First-principles data

At the r2SCAN-D4//ωB97X-D3(BJ) level, gaseous SiHBr (name: bromosilylene) (remark: this method's mean absolute error is over its lab check's limit) shows an ionization energy without geometry relaxation of 9.07 eV.
According to CCSD(T)//ωB97X-D3(BJ), gaseous BiBr3 (name: bismuth tribromide) (remark: not checked against measurements) has an ionization energy without geometry relaxation of 10.01 eV, an adiabatic ionization energy of 9.76 eV, an EA_vert of 1.47 eV, an adiabatic electron affinity of 2.43 eV and a vertical detachment energy of the anion of 3.77 eV.
According to r2SCAN-D4//ωB97X-D3(BJ), gaseous TeF5 (name: tellurium pentafluoride) (remark: not checked against measurements) has an ionization energy without geometry relaxation of 11.76 eV, an adiabatic ionization energy of 10.78 eV, an EA_vert of 3.92 eV and a vertical detachment energy of the anion of 5.53 eV.
At the ωB97M-V//ωB97X-D3(BJ) level, gaseous GaCl3(AsH3) (name: (arsine)trichlorogallium) (remark: not checked against measurements) shows an ionization energy without geometry relaxation of 10.84 eV, an EA_vert of 0.11 eV, an adiabatic electron affinity (anion is a weakly bound complex of fragments) of 1.58 eV and a negative-ion vertical detachment energy (ion made up of loosely held fragments) of 3.37 eV.